We ran PBEsol on a Ge substitutional on In (Ge_In) (site 3 of 5) in In5Ga2As2Sb5 (space group Cm) (1 in every 15 substituted) and found that its D(E) averaged from about 0.4 eV below to about 0.4 eV above E_F is 0.117 states/eV per atom.
We ran HSE06 on a neutral vacancy on the Sn sublattice (V_Sn) (site 2 of 3) in SnGe (space group P-1) (24-atom supercell) and found that its D(E) averaged from about 0.4 eV below to about 0.4 eV above E_F is 0.076 states/eV per atom.
We ran OFR2 on Sr2Ag3AlSn4 (space group P-4m2) (remark: doubtful) and found that its D(E) averaged from about 0.4 eV below to about 0.4 eV above E_F is 0.264 states/eV per atom.
We ran optB88-vdW on a neutral Rh-on-Ge antisite defect (Rh_Ge) in RhAl6Ge2 (space group P31m) (54-atom supercell) and found that its D(E) averaged from about 0.4 eV below to about 0.4 eV above E_F is 0.266 states/eV per atom.
We ran PBEsol on Zr substituting for Sr in SrCa7 (space group Fm-3m) (1 in 4) and found that its D(E) averaged from about 0.4 eV below to about 0.4 eV above E_F is 1.298 states/eV per atom.
When a neutral vacancy on the Y sublattice (V_Y) in Y2Sc4Ge3O2 (space group I4/mmm) (33-atom supercell) is calculated with r²SCAN, the D(E) averaged from about 0.4 eV below to about 0.4 eV above E_F is 0.382 states/eV per atom.
We ran r²SCAN on a Ca2Cu2Sn(010) slab (space group C2/c) (film 8.4 angstroms in thickness) and found that its D(E) averaged from about 0.4 eV below to about 0.4 eV above E_F is 0.401 states/eV per atom.
When Sc2PdPt8Bi (space group I4/mmm) (pair arrangement: intermediate) is calculated with BEEF-vdW, the D(E) averaged from about 0.4 eV below to about 0.4 eV above E_F is 0.529 states/eV per atom.
We ran r2SCAN+SOC on Hf3Zr3NiSb2 (space group P31m) and found that its D(E) averaged from about 0.4 eV below to about 0.4 eV above E_F is 0.658 states/eV per atom.
We ran HSE06 on a Ru substitutional on Ir (Ru_Ir) in Ca4Ir (space group I4_1/amd) (1 in every 6 substituted) and found that its D(E) averaged from about 0.4 eV below to about 0.4 eV above E_F is 0.481 states/eV per atom.
When Ti3CuGa3 (space group C2/m) is calculated with LDA, the D(E) averaged from about 0.4 eV below to about 0.4 eV above E_F is 0.757 states/eV per atom.
We ran SG4 on a Te substitutional on B (Te_B) in CuAl2-type Cr2B (1 in every 8 substituted) and found that its D(E) averaged from about 0.4 eV below to about 0.4 eV above E_F is 0.934 states/eV per atom.
We ran PBEsol on an Au substitutional on Ru (Au_Ru) in RuCo2Ni (space group P4/mmm) (doped with 25% gold) and found that its D(E) averaged from about 0.4 eV below to about 0.4 eV above E_F is 1.479 states/eV per atom, its DOS spin polarization near E_F is -8.25 %, its net spin magnetisation per cell is 12.53 μ_B and its maximum local spin moment is 1.229 μ_B.
We ran PBEsol on RuCu3Al8 (space group C222) and found that its D(E) averaged from about 0.4 eV below to about 0.4 eV above E_F is 0.403 states/eV per atom.
We ran r²SCAN on Ba2TiRuO6 (space group I4/mmm) and found that its D(E) averaged from about 0.4 eV below to about 0.4 eV above E_F is 0.225 states/eV per atom, its DOS spin polarization near E_F is -98.11 % and its maximum local spin moment is 1.249 μ_B.
We ran r²SCAN on an Ag substitutional on Mo (Ag_Mo) (site 2 of 2) in MoN (space group P6_3/mmc) (1 in every 16 substituted) and found that its D(E) averaged from about 0.4 eV below to about 0.4 eV above E_F is 0.396 states/eV per atom.